Computed values

| formula | symmetry | case | method | result |
|---|---|---|---|---|
| trigonal Mg2ZnO3 (magnesium zinc oxide) | P-3m1, no. 164 | -0.8% (0001) biaxial strain | rigid-ion Morse (force field) | strain energy 1.381 meV atom⁻¹; mean in-plane stress (negative in compression) -2.992 GPa |
| In2GaAl2As5 | R3m | -3% biaxial strain in the (11-20) plane | PBE+D3(BJ) | strain energy 18.43 meV atom⁻¹; mean in-plane stress (negative in compression) -3.938 GPa |
| rhombohedral Cd2SeTe | R3m, no. 160 | +2% (0001) biaxial strain | PBE+D3(BJ) | strain energy 5.580 meV atom⁻¹; mean in-plane stress (negative in compression) 1.373 GPa |
| tetragonal Mg6CdZnO8 (magnesium cadmium zinc oxide) | P4/mmm, no. 123 | -0.75% (001) biaxial strain | PBE | strain energy 1.095 meV atom⁻¹; mean in-plane stress (negative in compression) -2.069 GPa |
| rhombohedral Li2TaNbO6 (lithium tantalum niobium oxide) | R-3, no. 148 | [1-100] axis strained uniaxially by +2.4% | PBE | strain energy 3.862 meV atom⁻¹; uniaxial stress (tension positive) 5.008 GPa |
| wurtzite CdS | - | +0.75% (0001) biaxial strain | Stillinger-Weber (force field) | strain energy 1.197 meV atom⁻¹; mean in-plane stress (negative in compression) 1.016 GPa |
| RhO2 (rhodium oxide) | - | nanosheet, +1% equibiaxial in-plane strain | PET-OMat-S (machine-learned potential) | strain energy 2.647 meV atom⁻¹; mean normal membrane stress (tension positive) 1.527 N/m |
| rhombohedral VTi3C2N2 | R-3m, no. 166 | [0001] axis strained uniaxially by +0.8% | GFN1-xTB (tight binding) | strain energy 0.697 meV atom⁻¹; uniaxial stress (tension positive) 2.432 GPa |
| cubic Ca-In compound Ca3In | Fm-3m, no. 225 | +0.75% (111) biaxial strain | CHGNet 0.3.0 (machine-learned potential) | strain energy 0.563 meV atom⁻¹; mean in-plane stress (negative in compression) 0.355 GPa |
| Cd5S2SeTe2 | R3m | -0.75% uniaxial strain along [0001] | Stillinger-Weber (force field) | strain energy 0.408 meV atom⁻¹; uniaxial stress (tension positive) -0.606 GPa |
| Sn2GeSi7 | Imm2 | +4.5% shear strain between [001] and [100] | LDA | strain energy 8.572 meV atom⁻¹; shear component of the stress tensor 2.793 GPa |
| trigonal Sn4Ge7Si | P3m1, no. 156 | (0001) biaxial strain, ε_∥ = +1.6%, ε_⊥ = 0 | PET-OMAD-S (machine-learned potential) | strain energy 4.984 meV atom⁻¹; mean in-plane stress (negative in compression) 1.839 GPa |